Simulation summary

- orthorhombic TaMoSi2 [Pmm2]: MS1 volume 15.1 Å³ per atom
- AlB4P3As2 [R3m]: revPBE0 volume 14.1 Å³ per atom